First-principles data

At the DFT-PBE level, InBAl2N4 (P3m1) shows a volume of 10.8 Å³/atom. According to DFT (LDA), Cr2Zr2C3Si (P3m1) has a theoretical bandgap energy of 0.00 eV. At the rVV10 level, hexagonal WMoSe2Te2 (P-6m2) shows an isotropic shear modulus μ (Hill approximation) of 30.04 GPa, an E_VRH of 73.91 GPa, a C11 of 143.0 GPa, a C12 of 34.03 GPa and a C13 of 14.15 GPa. According to MACE-MPA-0+D3(BJ) (machine-learned potential), orthorhombic Sn2GeSiO8 (Cmmm) has an isotropic shear modulus μ (Hill approximation) of 119.7 GPa, an E_VRH of 303.6 GPa, a Poisson's ratio (Hill) of 0.268, a polycrystalline P-wave velocity of 7.831 km s⁻¹, a S-wave velocity of the polycrystalline material of 4.410 km s⁻¹ and a θ_D from elastic constants of 667.5 K.